Calculated properties

formula; space group; system; functional; remark; result
gaseous Rh(O2CH)2; -; name: bis(formato)rhodium; r²SCAN-D4//ωB97X-D3(BJ); "not checked against measurements; a ground state's spin is unsure"; IP_ad 9.00 eV
isolated neutral Ge–Hf atom pair; -; lowest electronic state found, classical scattering by the repulsive part of the potential, by centre-of-mass energy; scalar-relativistic PBE0; not checked against measurements; "momentum-transfer cross section at 100 eV 4.56 Å²; momentum-transfer cross section at 300 eV 2.91 Å²; momentum-transfer cross section at 1000 eV 1.65 Å²; momentum-transfer cross section at 3000 eV 0.927 Å²"
(11-21)[1-100] symmetric tilt grain boundary in AlB2-type TiB2; -; -; r²SCAN; -; "nearest-neighbour B–B spacing (minimum) 1.70 Å; minimum B-Ti distance 2.29 Å; nearest-neighbour Ti–Ti spacing (minimum) 2.97 Å"
atomic H adsorbed on Mo(110), with half a layer of O in threefold hollows (2×1); -; coverage 0.89 per nm²; RPBE; not checked against measurements; "adsorption energy, negative when adsorption is favourable -2.55 eV; adsorption energy per half H2 molecule consumed, free H2 as reference -0.26 eV"
Ge(100)-(2×1), with one OH and one H on each dimer, and every OH on the same side of the row; -; "band of the Hf-N stretch of N bonded to two C and Hf (mixed with the rock of CH3 bonded to N; skeletal bend at N bonded to two C and Hf; the 2nd highest in wavenumber of 3 such; one mode per cell) at the reacting site after the step O-H* + Hf(NEtMe)4 → O-Hf(NEtMe)3* + HNEtMe, 1.3 nm² cell"; rev-vdW-DF2; the product may have lower forms; wave number (harmonic) 503 cm^-1
fcc Cu(100) with 7.8 Ti atoms per nm², deposited at random and annealed; -; mean of 2 samples, 102 Å² surface cell; PBEsol + Boltzmann transport; "the same calculation in r2SCAN missed its lab check; the added atoms have clustered"; "fraction of drift momentum lost in surface scattering, 1 - p (0 if specular) 0.987; one surface's contribution to (ρ − ρ0)d in a thick film 11.32 μΩ cm nm"
(22-47)[1-100] symmetrical tilt boundary in hexagonal close-packed ruthenium; -; -; r²SCAN; -; nearest-neighbour Ru–Ru spacing (minimum) 2.28 Å
hydroxylated wurtzite ZnO(0001), with 5.6 bridging OH per nm², after adsorbing 5.5 HF per nm²; -; 1.08 nm² cell; rev-vdW-DF2//r²SCAN+rVV10; "a rebuilt layer, which a real surface needn't reach; the polar slab has an unscreened field"; modification-induced vacuum level shift, measured against the potential deep inside the slab 2.96 eV
hydroxylated monoclinic HfO2(001) surface (7.6 bridging OH/nm²); -; "Hf atom (in C6H18HfN3; bonded to 3 N, and to 3 O of the surface) of the adsorbed product of the step O-H* + Hf(NMe2)4 → O-Hf(NMe2)3* + HNMe2, coverage 0.95 per nm²"; HSE06 ΔSCF on r²SCAN+rVV10 geometries; "its lab check passed, but had no case like this; its calibration, in a metal, may not carry over; the product may have lower forms; less sure for a transition metal in a compound"; BE(Hf 4f7/2) relative to E_vac of the surface prior to adsorption (single-line experimental calibration) 20.57 eV
alpha-GeSe; Pnma; Br on Se's site, with the pure elements as reservoirs; HSE; not checked against measurements; "E_form (EF at midgap) 0.36 eV; most stable charge state with the Fermi level at midgap 1 e; formation energy in the +1 charge state with the Fermi level at the valence band maximum -0.33 eV; formation energy in the -1 charge state with the Fermi level at the valence band maximum 2.21 eV"
fcc Rh(111)/TaN(001)/fcc Rh(111) junction with 4 atomic layers of rock-salt TaN; -; listed from the bottom up, matched at 15:10:15 surface cells, strained by up to 2.2%, each crystal's close-packed rows turned from the last one's by 4° then 4°, the two leads twinned; r²SCAN; an idealized interface; "interlayer gap between the lower Rh and the TaN 2.48 Å; nearest-neighbour Rh–N spacing (minimum) between the underlying Rh and the TaN 2.55 Å; nearest-neighbour Rh–Ta spacing (minimum) between the underlying Rh and the TaN 2.37 Å"
W; Im-3m; substitutional As on the W site at the maximum of the generalized stacking fault energy (GSFE) curve for 1/2[11-1] slip on the (112) plane; r²SCAN; not checked against measurements; segregation energy at the site closest to the fault plane (negative = bound) -1.661 eV